r2SCAN predicts that SrCaNCl in R-3m (remark: without LO-TO splitting) has a highest phonon wavenumber at q = 0 (without LO–TO splitting) of 487 cm^-1.